Computed values

Within r2SCAN+rVV10, one gallium atom on free-standing monolayer 1H-MoTe2 with one molybdenum vacancy (most stable binding configuration) is found to have an atom-to-midplane distance of the sheet of 0.34 Å, a Bader charge on the Ga atom of 0.67 e and a minimum Ga–Te distance of 2.66 Å.
the reaction of adsorbed Si3H8 with adsorbed chlorine to form adsorbed SiH3SiH2SiH2 and adsorbed HCl on Co/Si-terminated CoSi(100) carrying 8.5 preadsorbed Cl atoms per nm² (1.17 nm² surface supercell) was studied in r2SCAN+rVV10//rev-vdW-DF2 (remark: the same calculation in rev-vdW-DF2 missed its lab check on clean surfaces' barriers; the surface itself rearranges; the layer rearranges into a higher form than its reference, and a lower one may exist; the barrier may be too high, as the path starts above the reactants' lowest state; the slab's lower magnetic state isn't used), where its reverse activation barrier from the separately adsorbed products equals 1.80 eV.